Calculations on Ti3Nb2CN4 (Cm) with DFT (r2SCAN) yield a density of states within about 0.4 eV of the Fermi level of 0.383 states/eV per atom.
Calculations on a (110)-oriented surface of WP (tungsten phosphide) (I4₁md, #109) (5.7 Å slab) with DFT (PBE) yield a surface energy of 1.95 J/m2.
With SevenNet-0 (machine-learned potential), we obtain for a (101)-oriented LaSbTe surface (P4/nmm, #129) (7.9 Å slab) a surface energy of 0.48 J/m2.
Calculations on NaLiNb2O6 (R3) with DFT (PBEsol) yield a density of 4.352 g/cm³, a mean distance to the nearest neighbour of 1.962 Å, a lattice constant a of 5.273 Å, a lattice constant c of 14.82 Å, a mean distance from Li to its 6 nearest neighbours of 2.239 Å and a mean distance from Na to its 6 nearest neighbours of 2.358 Å.
Calculations on the (010) surface of ZrTiSi4 (Amm2) (5.4 Å film) with DFT (PBEsol) yield a work function of 4.44 eV.
With DFT (PBE), we obtain for Ba₂Pb₂ZrNb₃O₁₂ (I4mm, #107) (remark: doubtful: it includes the strain energy of another functional's geometry) an energy of mixing from BaPbNb2O6 and BaPbZr2O6 in the P4/mmm structure of 12.09 meV/atom.
Calculations on a Ge_Bi center in skippenite (Bi₂Se₂Te) (R-3m, #166) (sublattice concentration 1/14) with DFT-LDA (remark: doubtful) yield a net spin moment of the cell of 0.061 μB and a largest spin moment on one atom of 0.004 μB.
With HSE06@PBE, we obtain for MgCd₂ZnTe₄ (Cm, #8) a computed band gap of 1.73 eV.
Calculations on zinc-blende mercury selenide with DFT-LDA yield a computed band gap of 0.00 eV. In the lab, it shows a band gap of 0.0 eV (zero-gap material).
With DFT-LDA, we obtain for an Au_Cu center in khatyrkite (Al₂Cu) (sublattice concentration 1/8) a density of states within about 0.4 eV of the Fermi level of 0.341 states/eV per atom.
With GLLB-SC, we obtain for a (11-20)-oriented GaBP₂ surface (P3m1, #156) (8.8 Å slab) a computed band gap of 1.23 eV.
Calculations on the (11-20) surface of Ga2NAs (P3m1) (5.4 Å film) with RPBE yield an electron affinity of 4.40 eV.